Simulation summary

Ti3N2 (Immm) by DFT-r2SCAN → H adsorption energy (r2SCAN) -0.82 eV
PdPtSi2 (P21/m) by DFT-r2SCAN (remark: −0.41 eV on another face) → H adsorption energy (r2SCAN) -0.748 eV
Mn3Fe (Immm), (112)-oriented surface, slab: large by DFT-r2SCAN → H adsorption energy (r2SCAN) -0.906 eV, ΔE_CO* (r2SCAN) -2.17 eV, atomic hydrogen adsorption energy minus CO adsorption energy from the r²SCAN meta-GGA 1.27 eV
Li3YCu8 (R3m), (0001)-oriented surface, slab: large by DFT-r2SCAN → H adsorption energy (r2SCAN) -0.63 eV, S adsorption energy (r2SCAN) -2.44 eV, hydrogen adsorption energy minus sulfur adsorption energy with the r2SCAN meta-GGA functional 1.81 eV
Ba3AuIn (Pnma), slab: large by DFT-r2SCAN → H adsorption energy (r2SCAN) -0.79 eV
CoRu3In (Cm), (100)-oriented surface by DFT-r2SCAN → H adsorption energy (r2SCAN) -0.56 eV, N adsorption energy (r2SCAN) -0.62 eV, hydrogen adsorption energy minus nitrogen adsorption energy with the r2SCAN meta-GGA functional 0.061 eV
Mn3Fe2Si3 (P63/mcm), (0001)-oriented surface by DFT-r2SCAN → H adsorption energy (r2SCAN) -0.75 eV, N adsorption energy (r2SCAN) -0.45 eV, hydrogen adsorption energy minus nitrogen adsorption energy with the r2SCAN meta-GGA functional -0.30 eV
CaDyNi4P4 (P4/mmm), (103)-oriented surface by DFT-r2SCAN → H adsorption energy (r2SCAN) 0.14 eV, S adsorption energy (r2SCAN) -1.519 eV, hydrogen adsorption energy minus sulfur adsorption energy with the r2SCAN meta-GGA functional 1.66 eV
Ta6Co16Si7 (Fm-3m), (110)-oriented surface by DFT-r2SCAN → H adsorption energy (r2SCAN) -1.02 eV, ΔE_OH* (r2SCAN) -2.056 eV, atomic hydrogen adsorption energy minus OH adsorption energy from the r²SCAN meta-GGA 1.04 eV
HfZrAs (Pnma) by DFT-r2SCAN → H adsorption energy (r2SCAN) -1.35 eV, ΔE_OH* (r2SCAN) -2.584 eV, atomic hydrogen adsorption energy minus OH adsorption energy from the r²SCAN meta-GGA 1.24 eV
TiNiRh2 (P4/mmm), (001)-oriented surface by DFT-r2SCAN → H adsorption energy (r2SCAN) -0.788 eV
Ta4C3 (R3m) by DFT-r2SCAN (remark: −1.31 eV on another face) → H adsorption energy (r2SCAN) -1.09 eV